Computed values

HISS predicts that Nb10Pb7 (P-31m) (-2.4% biaxial strain in the (0001) plane) has a computed band gap of 0.0 eV.
r2SCAN gives Cd$_{2}$Hf$_{7}$O$_{16}$ (R$\bar{3}$, no. 148) a computed band gap of 3.3 eV.
evGW@r2SCAN predicts that W3MoO12 (I4mm) (at 3 GPa) has a computed band gap of 1.5 eV.
r2SCAN predicts that Mo$_{3}$Co$_{2}$NiSi$_{3}$ (P3m1, no. 156) (uniaxial strain ∥ [1$\bar{1}$00]: -2%) has a computed band gap of 0.0 eV.
HSE06 gives Ga$_{2}$Al$_{5}$P$_{4}$As$_{3}$ (R3m, no. 160) (+1% isotropic strain within the (10$\bar{1}$0) plane) a computed band gap of 1.8 eV.
PBEsol+SOC gives Y$_{2}$ScTiO$_{6}$ (R$\bar{3}$, no. 148) a computed band gap of 0.0 eV.
PBEsol+D3(BJ) gives ordered Cd$_{0.125}$Hg$_{0.375}$Mg$_{0.5}$S$_{0.25}$Se$_{0.75}$ (Cm, no. 8) (uniaxial ε_[010] = +2%, ε$_{⊥}$ = 0) a computed band gap of 0.5 eV.
DD-RSH-CAM predicts that LiLa2O3H (Immm) (+4.5% shear strain between [100] and [010]) has a computed band gap of 3.8 eV.